Computed values

Task: estimate the r2SCAN result for tetragonal Mo2IrSi3 (space group No. 123) (+3% biaxial strain in the (110) plane).
Answer: lowest q = 0 optical phonon frequency ν_opt (minus sign if imaginary) 24.57 cm⁻¹

Task: estimate the HSE06 result for tetragonal MgAg2SiTe4 (space group No. 82).
Answer: conduction-band effective mass 0.15 mₑ

Q: What does HSE06 give for tetragonal SrMg2Bi2 (space group No. 139)?
A: The average volume per atom is 31.0 Å^3/atom.

Q: What does r2SCAN give for rhombohedral AuRhTe2 (space group No. 166)?
A: The B_0 is 77 GPa.

Q: What does vdW-DF-cx give for WNbS2Se2 (space group Cm)?
A: The electronic DOS in a window of about ±0.4 eV centered on the Fermi energy is 0.401 states/eV per atom.

Task: estimate the r2SCAN result for cubic MoIr3 (space group No. 221).
Answer: cell length a 3.870 Å, ρ 19.27 g/cm^3, avg. NN distance r_NN 2.737 Å and average distance from Mo to its 12 nearest neighbors 2.737 Å

Task: estimate the HSE06 result for orthorhombic TiVGe (space group No. 25) (remark: doubtful: it includes the strain energy of another functional's geometry).
Answer: formation enthalpy -0.53 eV atom⁻¹

Task: estimate the PBEsol result for KBe4Sb3 (space group P4/mmm).
Answer: formation enthalpy 0.07 eV atom⁻¹

Task: estimate the HSE06 result for tetragonal Mo5Ru3 (space group No. 123) (remark: doubtful: it includes the strain energy of another functional's geometry).
Answer: formation enthalpy 0.25 eV atom⁻¹

Q: What does r2SCAN give for monoclinic Pb3CdSe4 (space group No. 12) (-0.75% biaxial strain in the (010) plane)?
A: The average volume per atom is 27.6 Å^3/atom.

Q: What does optB88-vdW give for VGeAs (space group I4mm) (on the lattice of NbGeAs)?
A: The electronic DOS in a window of about ±0.2 eV centered on the Fermi energy is 0.736 states/eV per atom and the mean magnitude of the group velocity on the Fermi surface is 3.011 10⁵ m/s.

Task: estimate the PBEsol result for BaNiSnGe2 (space group I4mm).
Answer: electronic DOS in a window of about ±0.2 eV centered on the Fermi energy 0.392 states/eV per atom, G_VRH 41.22 GPa, Hill-averaged Young's modulus 104.4 GPa, C11 121.5 GPa, C12 53.33 GPa and C13 50.13 GPa

Q: What does r2SCAN+D4 give for Na2In2OSe3 (space group C2) (remark: doubtful)?
A: The hole conductivity effective mass (directional harmonic mean) is 0.653 mₑ.

Task: estimate the HSE06 result for orthorhombic HfAl2 (space group No. 65) (remark: without LO-TO splitting).
Answer: maximum zone-center phonon frequency (no LO-TO splitting) 329 cm⁻¹

Task: estimate the PET-OMAD-S (machine-learned potential) result for TiWVC3 (space group P3m1) (-0.5% biaxial strain in the (10-10) plane).
Answer: lowest q = 0 optical phonon frequency ν_opt (minus sign if imaginary) 107.2 cm⁻¹

Q: What does PET-OMat-S (machine-learned potential) give for tetragonal NiRh2Ga3 (space group No. 123)?
A: The average volume per atom is 13.5 Å^3/atom.

Task: estimate the PET-OMat-S (machine-learned potential) result for tetragonal CoPt8 (space group No. 139).
Answer: C44 89.04 GPa, ν_VRH 0.367, isotropic aggregate V_P 3.990 km s⁻¹, v_t (polycrystal) 1.827 km s⁻¹ and Debye temperature from elastic constants 247.4 K

Q: What does PBEsol give for HfCuGaAl (space group Pmmm)?
A: The electronic DOS in a window of about ±0.2 eV centered on the Fermi energy is 0.329 states/eV per atom, the mean magnitude of the group velocity on the Fermi surface is 6.464 10⁵ m/s, the G_VRH is 76.57 GPa, the Hill-averaged Young's modulus is 191.6 GPa, the ν_VRH is 0.251 and the isotropic aggregate V_P is 5.038 km s⁻¹.

Q: What does SCAN+rVV10 give for SiSn (space group Imm2) (remark: doubtful: the gap is so narrow that the bands may be crossed or inverted)?
A: The computed energy band gap is 0.08 eV.

Q: What does PET-OMat-S (machine-learned potential) give for tetragonal LiCu2Ni (space group No. 123)?
A: The maximum zone-centre vibrational frequency of the computational cell is 435.6 cm⁻¹ and the ΔH_mix relative to LiCu3 (Pm-3m) and LiNi3 (Pm-3m) is -7.740 meV atom⁻¹.

Q: What does Stillinger-Weber (force field) give for Cd4HgS4Te (space group Imm2) (-1% biaxial strain in the (001) plane)?
A: The strain-induced change in total energy is 1.573 meV atom⁻¹ and the ⟨σ_∥⟩ (tension positive) is -0.963 GPa.

Q: What does PET-OMAD-S (machine-learned potential) give for hexagonal CuYGe (space group No. 186) (on the lattice of CuYSn) (remark: without LO-TO splitting)?
A: The maximum zone-center phonon frequency (no LO-TO splitting) is 182 cm⁻¹.

Task: estimate the MACE-MPA-0 (machine-learned potential) result for hexagonal Ca3Sr3As4P2 (space group No. 189).
Answer: lowest q = 0 optical phonon frequency ν_opt (minus sign if imaginary) 47.44 cm⁻¹

Task: estimate the r2SCAN result for wurtzite GaAs (space group No. 186) (+1.5% biaxial strain in the (11-20) plane).
Answer: strain-induced change in total energy 5.068 meV atom⁻¹ and ⟨σ_∥⟩ (tension positive) 2.338 GPa